First-principles data

Q: What does r2SCAN+rVV10 give for a neutral Te vacancy in Ca₆Mg₂Sb₂Te₅ (space group R3̄m) (Te-rich limit)?
A: The energy of formation is 4.6 eV.

Task: estimate the r2SCANh result for BaZrN₂ (space group P4/nmm).
Answer: volume 18 A^3/atom

Q: What does r2SCAN+U give for PrFeGe₂O₇ (space group P2₁/c)?
A: The G is 57 GPa and the E is 152 GPa.

Task: estimate the r2SCAN result for a (011̄2) slab of Na₂Ba₃Sr₃Ca₂B₆N₁₂ (space group R3̄m).
Answer: ionization potential (IP) 2.8 eV

Task: estimate the r2SCAN result for Ba6ZnAl9 (space group P3m1).
Answer: G 22 GPa and E 54 GPa

Q: What does r2SCAN+U give for CsCuMoO₄ (space group I4̄)?
A: The volume is 21 A^3/atom.

Task: estimate the r2SCAN+rVV10 result for Ag10GaAl5F28 (space group P4/m).
Answer: net spin moment 0.0 μB/atom

Task: estimate the r2SCAN+rVV10 result for Cs₂Ge₂SiO₇ (space group P1̄).
Answer: volume 17 A^3/atom